Task: estimate the ωB97M-V/C-PCM//B3LYP-D4 with no outer waters and a literature proton hydration energy result for the deprotonation of [Pt(C2H3N3)(H2O)3]²⁺ in water to give [Pt(C2H3N3)(OH)(H2O)2]⁺ and H⁺ (ligand, in any protonation state: 1,2,4-triazole) (remark: the same calculation in ωB97M-V/SMD missed its lab check).
Answer: pKa value at 25 °C -4.8

Q: What does r2SCAN on r2SCAN+rVV10 geometries give for a free-standing (100) film of 6 cation layers cut from antipolar orthorhombic (Pbca) Hf0.5Zr0.5O2 (indexed on a 10.0 × 5.2 × 5.1 Å cell, Hf and Zr in alternate planes, with 1 × (O added as a peroxide) on each face per 27 Å² cell) (remark: not checked against measurements; the bare film is only metastable)?
A: The surface peroxide formation energy E_f per extra O atom (bare slab reference, O2 reservoir, negative if favorable) is 0.086 eV.

Q: What does r2SCAN with semicore states give for a Ga atom (bonded to 4 O at 1.83 to 1.87 Å) (the 2nd highest in coupling of 3 such) in amorphous Ga-Zn oxide (Ga:Zn = 2:1) (defect-free, quenched sample 4) (remark: such values missed their lab check; a learned potential made the glass)?
A: The gallium-71 quadrupolar coupling C_Q is 12.4 MHz.

Task: estimate the ωB97M-V/C-PCM//B3LYP-D4 with no outer waters and a literature proton hydration energy result for the loss of one H⁺ and 3 H2O from [Pb(C2H7NO)(H2O)4]²⁺ to give [Pb(C2H7NO)(OH)]⁺ in aqueous solution (ligand, in any protonation state: ethanolamine) (remark: the same calculation in ωB97M-V/SMD missed its lab check).
Answer: pKa value at 25 °C 6.1

Task: estimate the ωB97X-D3(BJ) result for the transition state of the gas-phase oxidative addition Ru(cod)(CO)2 + SiH2Cl2 → RuH(SiHCl2)(cod)(CO)2 (singlet path; cod: 1,5-cyclooctadiene).
Answer: imaginary-mode wavenumber (magnitude) 145 cm⁻¹ and net charge of the first reactant fragment from Hirshfeld population analysis 0.05 e

Task: estimate the r2SCAN+rVV10 result for CoSi2(111) with Si–Co–Si trilayer termination and 12.8 O atoms nm⁻² adsorbed on the initially clean surface (surface unit cell of 1.10 nm²) (remark: a rebuilt layer, which a real surface needn't reach).
Answer: Q_Bader (mean, before modification) of surface Si that ends up bonded to 2 added O 0.41 e, average Bader charge on surface Si atoms with 2 added O, after surface modification 1.96 e, initial mean bond distance to back-bonded Co neighbours, intact bonds, for surface Si that takes up 2 added O 2.265 Å and mean bond distance from surface Si carrying 2 added O to its back-bonded Co neighbors, intact bonds, after modification 2.196 Å

Q: What does PBEsol on r2SCAN+rVV10 geometries give for an MFM capacitor at V = 0 (film: Pca21 Hf0.5Zr0.5O2 (001), both electrodes: W (110)) (film of 8 cation layers, cation-ordered alloy, lattice-matched bcc W, sharp interfaces and one domain, cubic fluorite as the P = 0 reference, first metal plane of the top electrode made of Ti) (remark: not checked against measurements; a band edge is near the Fermi level in r2SCAN+rVV10, so carriers may spill into the film; electrons in the film probably pin an interface's barrier)?
A: The difference in average electron barrier height of the two interfaces (polarization up minus down) is -0.67 eV.

Q: What does HSE06 ΔSCF give for an O atom (bonded to 1 Al at 1.94 Å, 1 Ga at 2.10 Å and 2 Hf at 2.27 to 2.28 Å; bonded to the added Al; 0.9 Å into the amorphous InGa3Zn2O8 from the interface) at Al on Ga's site with added H (charge +1; 1.4 Å into the amorphous InGa3Zn2O8 from the interface) in a stack of HfO2 on InGa3Zn2O8 (both amorphous) (remark: atoms' shifts narrowly missed their lab check; one small model of the interface)?
A: The O 1s binding energy shift relative to the average inside the defect-free amorphous InGa3Zn2O8 is -0.23 eV.

Task: estimate the RPBE ΔSCF on r2SCAN+rVV10 geometries result for a surface W atom (bonded to 10 W, and to C and Co of the adsorbate; level with the adsorbate-free surface's top heavy atom) beside the adsorbed product of the step CCTBA → CO* + C11H10Co2O5* (CCTBA dissociates at its Co-C bond) on adsorbate-free W (110) facet (areal coverage of 0.88 per square nanometer) (remark: its lab check passed, but had no case like this; the product may have lower forms).
Answer: E_B(W 4f7/2) (E_F = 0, calibrated to one experimental line) 31.18 eV and W 4f7/2 binding energy shift relative to the substrate peak -0.21 eV

Task: estimate the G0W0@ωB97X-D3(BJ)//ωB97X-D3(BJ) result for gaseous Cu(OH)(dmap) (name: (1-dimethylamino-2-propoxo)(hydroxo)copper) (remark: not checked against measurements).
Answer: BE of occupied level 13 (levels counted from the highest, degeneracies grouped) 12.0 eV, BE of occupied level 14 (levels counted from the highest, degeneracies grouped) 12.4 eV, BE of occupied level 15 (levels counted from the highest, degeneracies grouped) 12.5 eV, BE of occupied level 16 (levels counted from the highest, degeneracies grouped) 12.6 eV, BE of occupied level 17 (levels counted from the highest, degeneracies grouped) 12.6 eV and BE of occupied level 18 (levels counted from the highest, degeneracies grouped) 12.9 eV

Q: What does HSE06 ΔSCF on r2SCAN+rVV10 geometries give for a C atom (bonded to 3 H and S) of intact adsorbed MeSH on hydroxylated anatase TiO2(001), with 4.7 terminal OH per nm² (coverage 0.78 per nm²) (remark: its lab check passed, but had no case like this; the real surface's full reconstruction is left out)?
A: The BE(C 1s) relative to E_vac of the surface prior to adsorption (single-line experimental calibration) is 290.87 eV.

Task: estimate the PBEsol on r2SCAN geometries result for dissolved Na in intermetallic RuTi [Pm-3m] (Δμ_i ≤ 0 and vacancy E_f ≥ 0 as the only bounds on the rich limits, no limits from other compounds) (remark: the same calculation in r2SCAN missed its lab check; this route is in doubt).
Answer: equilibrium activation energy Q for diffusion via Ru vacancies in the Ru-rich limit, measured from its lowest-energy site 8.76 eV and activation energy for Ru-vacancy-mediated diffusion at equilibrium under Ti-rich conditions, referenced to the most stable site 5.13 eV

Task: estimate the r²SCAN result for the (111) surface plane of HfC (hafnium carbide) [Fm-3m] (slab thickness 16.1 Å, surface cell 1×1, ions relaxed, plane spacing d = 1.34 Å at the cut, as-cut terminations Hf and C, Hf side, C atom at depth 1.15 Å (outermost atom at 0)) (remark: r2SCAN probably overstates the clean faces' magnetism; may depend on the slab's thickness).
Answer: outward relaxation relative to the bulk-terminated position 0.06 Å, in-plane displacement from the bulk position 0.00 Å, Bader effective charge Q -2.15 e, minimum C-Hf distance 2.217 Å and atomic magnetic moment 0.00 μ_B

Q: What does transition-state theory on r2SCAN+rVV10 give for the reaction Si-O + CH3OH → Si-OCH3 + H-O of one molecule with one Si-O bond in porous OSG (SiCOH) with CH3/Si = 2/3 (Si27C18O45H54 cell) (site selected as typical, Si–O distance 1.61 Å, first shell of 4 O for the attacked Si and 2 Si for the leaving O, Si–O–Si = 143°) (remark: not checked against measurements; the glass is a bond-switching model; the highest of 2 saddles; rough, as the saddle's unstable mode wasn't resolved; no tunnelling or back reaction)?
A: The pre-exponential factor including the ZPE term at 900 °C (log10 of the value in s⁻¹) is 11.3.

Task: estimate the PBEsol (partly with r2SCAN force constants) + T-matrix and Boltzmann transport result for a Mn-on-In substitution in zincblende indium arsenide [F-43m] (q = -1, 2S = 5, no scattering by free electrons or holes) (remark: the same calculation in r2SCAN missed its lab check on dopants that give free carriers; the defect's scattering is probably a little low; leaves out scattering by the defect's spin or reorientation; the change in the bonds probably reaches beyond the atoms calculated; the host's gap nearly or wholly closes in this functional).
Answer: critical defect density n_c for a 10% loss of lattice thermal conductivity (LTC) at room temperature 2.3e+19 per cm³ and critical defect density n_c for a 50% loss of lattice thermal conductivity (LTC) at room temperature 4e+20 per cm³

Q: What does r2SCAN-D4/SMD//B3LYP-D4 give for Si–Si scission by aqueous N(CH3)4⁺/OH⁻ in Si(SiH3)3-SiH3 (Si cluster model) (microsolvated by 3 additional H2O, c(preassociated etchant) = 1 mol/L, associative path) (remark: this method missed its lab check)?
A: The effective activation Gibbs energy at 25 °C (maximum rise above the lowest preceding minimum, reactants included) is 65.3 kJ/mol and the lg(k/s⁻¹) per bond from Eyring theory at 25 °C and c(preassociated etchant) = 1 mol/L is 1.4.

Q: What does optB86b-vdW on r2SCAN geometries give for Zn diffusion via vacancies in IrO2 (iridium oxide) [P42/mnm] (occupying the Ir lattice site, associated with a missing Ir atom) (remark: not checked against measurements; a structure wasn't relaxed in its final electronic state; activation energies built on it missed their lab check)?
A: The diffusion barrier along [1-10] is 4.03 eV, the in-plane (110) migration barrier, upper bound is 4.64 eV, the E_m (3D), upper bound is 4.86 eV and the highest transition-state energy among the impurity hops, referenced to the ground-state impurity–vacancy complex is 2.07 eV.

Q: What does HSE06 give for a Sn-on-Se substitution in magnesium zinc selenide (MgZn3Se4) [P-43m] (alloy with an ordered atomic arrangement) (remark: this charge state isn't settled)?
A: The r_min(Sn–Zn), charge state q = +1 is 2.58 Å, the off-center distance of the Sn dopant, charge state +1 is 0.65 Å, the r_min(Sn–Zn), charge state q = 0 is 2.55 Å, the off-center distance of the Sn dopant, charge state 0 is 0.57 Å, the r_min(Sn–Zn), charge state q = -1 is 2.52 Å and the off-center distance of the Sn dopant, charge state -1 is 0.13 Å.

Q: What does ωB97M-V//ωB97X-D3(BJ) give for gaseous SMe (name: methanethiyl radical)?
A: The ΔE_relax (cation, neutral geometry → rearranged cation geometry) is -1.39 eV.

Task: estimate the harmonic transition-state theory on RPBE//rev-vdW-DF2 result for the reaction Al(acac)Cl2* → Al(acac)Cl* + Cl* on Al-terminated Ni2Al3(10-11) (acac: acetylacetonate).
Answer: log10(k_1/s⁻¹), forward step, T = 200 °C 11.9, log10(k_1/s⁻¹), forward step, T = 300 °C 12.0, log10(k_1/s⁻¹), forward step, T = 400 °C 12.1, base-10 logarithm of the per-site reverse rate constant in s⁻¹ at 300 °C and unit coverages 8.0 and base-10 logarithm of the reactive sticking coefficient at 300 °C 0.0

Q: What does ωB97M-V/SMD//B3LYP-D4 give for the aqueous cleavage of the Si-Si bond of SiF2-Si on an edge of a ten-atom cage cut from silicon and capped with H, as on a (100) face (a cluster model of silicon) by OH⁻ with N(CH3)4⁺ (3 further explicit waters, etchant at 1 mol/L, its parts already together, associative path) (remark: this method missed its lab check; the change with temperature is unreliable; rough, as its top isn't a saddle)?
A: The effective activation Gibbs energy at 80 °C (maximum rise above the lowest preceding minimum, reactants included) is 44.8 kJ/mol and the lg(k/s⁻¹) per bond from Eyring theory at 80 °C and c(preassociated etchant) = 1 mol/L is 6.2.

Task: estimate the PBEsol ΔSCF on r2SCAN+rVV10 geometries result for a Mo atom (bonded to 2 O and 2 Cl, and to O of the surface) of intact adsorbed MoO2Cl2 on OH/H-terminated Ge(100)-(2×1) (one of each per dimer, all OH on the same side of the dimer row) (areal coverage of 0.78 per square nanometer) (remark: its lab check passed, but had no case like this; its calibration, in a metal, may not carry over; less sure, as electrons probably drifted into a level that the hole pulls down; functionals disagree widely; less sure for a transition metal in a compound).
Answer: BE(Mo 3d5/2) relative to E_vac of the surface prior to adsorption (single-line experimental calibration) 235.76 eV

Q: What does GGA-PBEsol give for an isolated Ta adatom on Al(111) under 1.5% biaxial tensile strain (remark: not checked against measurements; the adatom is metastable, as it's lower once it enters or rearranges the surface)?
A: The lowest-barrier direction's hop activation energy is 0.249 eV and the surface exchange barrier is 0.116 eV.

Q: What does harmonic transition-state theory on r2SCAN+rVV10//rev-vdW-DF2 give for CH2* → CH* + H* on the Sc/Si-terminated ScSi(010) surface (lattice constants c < a < b) (remark: the same calculation in rev-vdW-DF2 missed its lab check on barriers)?
A: The log10(k_1/s⁻¹), forward step, T = 200 °C is 3.4, the log10(k_1/s⁻¹), forward step, T = 300 °C is 5.1, the log10(k_1/s⁻¹), forward step, T = 400 °C is 6.3 and the base-10 logarithm of the per-site reverse rate constant in s⁻¹ at 300 °C and unit coverages is 2.5.